First-principles data

| Crystal | Symmetry | System | Theory | Remark | Result | lab value |
|---|---|---|---|---|---|---|
| AuNiRhZn | F-43m, cubic | - | PET-OMat-S (machine-learned potential) | - | softest optical mode frequency at q = 0 (negative if unstable) 118.4 cm-1 | - |
| Ge2RuSi2Zr | C2, monoclinic | - | DFT (PBE) | doubtful | electronic DOS in a window of about ±0.2 eV centered on the Fermi energy 0.230 states/eV per atom | - |
| Mo2TaTi | P4/mmm, tetragonal | - | DFT (PBE) | without LO-TO splitting | highest phonon wavenumber at q = 0 (without LO–TO splitting) 272 cm-1 | - |
| AgAu3O2 | R-3m, rhombohedral | - | revPBE | - | conduction-band effective mass 0.92 m₀ | - |
| IrCu | P-6m2 | +2.25% biaxial strain in the (0001) plane | PET-OMat-S (machine-learned potential) | - | atomic volume 13.9 Å3/atom | - |
| Nb2O5 | Pmmn, orthorhombic | - | DFT (r2SCAN) | - | calculated density 4.500 g cm⁻³; mean NN distance 1.857 Å; a-axis length 3.822 Å; unit cell dimension b 12.93 Å; length of lattice vector c 3.971 Å; ⟨d⟩ from the Nb site to its 5 NNs 1.971 Å | Nb2O5 (phase not stated): density = 4.55 g/cm³ |
| NiAg | R-3m | +0.5% uniaxial strain along [0001] | WC | doubtful | electronic DOS in a window of about ±0.2 eV centered on the Fermi energy 1.023 states/eV per atom | - |
| Fe2Ni3Pd2Ru | Pmm2, orthorhombic | ε_biax = -1.5% in the (010) plane | PW91 | - | magnetic moment per atom 1.20 μB per atom | - |
| GeSi3 | P3m1, trigonal | under 1 GPa | GW (G₀W₀@LDA) | - | calculated minimum vertical band gap 1.179 eV | - |
| CdO10S2V2 | Fddd, orthorhombic | - | PBE+U | - | atomic volume 12.2 Å3/atom | - |
| O8Si3Ti | P3m1, trigonal | ε_[1-100] = +1.2%, uniaxial | DFT (PBEsol) | - | E_strain 0.827 meV per atom; longitudinal stress in uniaxial tension (+) or compression (−) 1.304 GPa | - |
| CaO6SrTiZr | F-43m, cubic | - | MACE-MPA-0 (machine-learned potential) | - | formation enthalpy -3.27 eV per atom | - |